Simulation summary

r2SCAN+rVV10 on rescaled rev-vdW-DF2 geometries predicts that Hf-substituted NiAl(100) (Al-terminated, one Al → Hf, site depth 2.9 Å) (remark: the same calculation in rev-vdW-DF2 missed its lab check on pure metals) has an energy change on moving the impurity to this site from an equivalent site 5.7 Å below the surface of -0.25 eV.

RPBE on r2SCAN geometries predicts that substitutional Pb on the Ti site at the maximum of the generalized stacking fault energy (GSFE) curve for 1/3[-12-10] slip on the (10-10) plane in Ti in P63/mmc, hexagonal (remark: not checked against measurements) has an E_seg at the site nearest the fault plane, negative for binding of -0.197 eV and a segregation energy at the lowest-energy site near the fault (negative = bound) of -0.359 eV.